DFT results

crystal; symmetry; case; functional; ¹³C isotropic hyperfine parameter a_iso [MHz]; anisotropic ¹³C HFC A_aniso (A∥ = A_iso + 2A_aniso) [MHz]; spin-up minus spin-down electron count in the atom's Voronoi cell [electrons]
4H-CSi; P6_3mc, hexagonal; Mg-Cl pair (Mg_Si–Cl_C), 4H polytype, charge 0, spin 1/2, on the hexagonal site of C and the quasi-cubic site of Si, about C1 symmetry, nucleus: C with 4 Si at 1.88 to 1.90 Å, 4.39 Å from the atom with the most spin; DD-PBE0 on HSE06 geometries; 23.9; 1.50; 0.016